DFT results

Calculations on the gas-phase ion-pair formation e⁻ + Co(CO)(NO)(thf) → Co(NO)(thf)⁻ (as loosely held pieces) + CO⁺ + e⁻ (thf: tetrahydrofuran) with PBE0-D3(BJ)//ωB97X-D3(BJ) (remark: not checked against measurements) yield a thermochemical reaction threshold ΔE(0 K) of 15.29 eV.
Calculations on Sc on Ti's site in tetragonal SrTiO3 (I4/mcm) (charge -1, atom: O with 1 Ti at 1.88 Å, 1 Sc at 2.04 Å and 4 Sr at 2.66 to 2.88 Å, 2.0 Å from the defect) with r²SCAN ΔSCF (remark: such values missed their lab check) yield an O 1s XPS chemical shift vs. the equivalent site in the defect-free crystal of -0.09 eV, an O 1s core-level shift with respect to the site-averaged pristine bulk value of -0.08 eV, an initial-state O 1s binding-energy shift with respect to the corresponding site in the pristine crystal of -0.22 eV and a core-hole screening component of the oxygen 1s XPS chemical shift vs. the same crystallographic site in the defect-free crystal of 0.13 eV.
With harmonic transition-state theory on optB88-vdW//rev-vdW-DF2, we obtain for the dissociation of adsorbed RhF6 into adsorbed RhF5 and F on Al-precovered Rh(111) (11.9 Al atoms per nm²) (cell cross-section 1.01 nm^2) (remark: the same calculation in rev-vdW-DF2 missed its lab check on clean surfaces' barriers; the search may have missed a lower arrangement of the layer; may be too fast, as any rise to the separated fragments isn't counted; further bonds break past the saddle) a log10 of the fraction of gas-phase collisions with the surface that lead to reaction at 300 °C of 0.0.
Calculations on interstitial H near the interface of amorphous Al2O3 on amorphous Si3N4 (2.3 Å into the amorphous Si3N4 from interface 2, bonded to 1 N at charge +1, bonded to 1 Si at charge -1, Fermi level at the VBM of amorphous Si3N4, against H2 molecules) with DFT-r2SCAN (remark: one site in one model; not checked against measurements) yield a formation energy for a defect charge of +1 of -1.48 eV and a formation energy for a defect charge of -1 of 2.01 eV.